Computed values

Within DFT-r2SCAN, Sc5PdAl4 in P4/mmm, No. 123 (same cell size and shape as Sc5PdGa4) is found to have an elastic tensor component C44 of 81.04 GPa and an isotropic Poisson ratio (VRH) of 0.302.
Sn2SiGeO8 in I-4m2 was studied in DFT-r2SCAN, where its mass per unit volume equals 5.844 g/cc, its average distance from each atom to its closest neighbor equals 1.754 angstrom, its lattice parameter a equals 6.525 angstrom, its cell length c equals 6.222 angstrom and its average distance from the Sn site to its 8 nearest neighbors equals 2.189 angstrom.